Calculated properties

Within r2SCAN ΔSCF on r2SCAN+rVV10 geometries, a surface Ta atom (bonded to H and 5 N, and to Si of the adsorbate; 0.6 Å below the adsorbate-free surface's top heavy atom; one of 2 alike) beside reacted Si2H6 (split into 2 × SiH3 (on Ta)) on bare cubic TaN(100), distorted (coverage 0.65 per nm²) (remark: its lab check passed, but had no case like this; the thin slab distorts; the surface is metastable, as it has a lower form; the slab is probably too thin, so it may be 0.4 eV off; its calibration, in a metal, may not carry over; other products may be lower) is found to have a Ta 4f7/2 core-level binding energy relative to E$_{F}$ (calibrated against one experimental peak) of 23.78 eV.